Computed values

| Formula | Space group | Case | Functional | Remark | Li Bader charge q (ground state) [e] |
|---|---|---|---|---|---|
| wurtzite GaN | P63mc, No. 186 | Li substitutional on Ga adjacent to the N vacancy, charge -1, atom: Li with 3 N at 1.95 Å, part of the defect | r2SCAN | the vacancy's electrons may be shared out unevenly | 0.83 |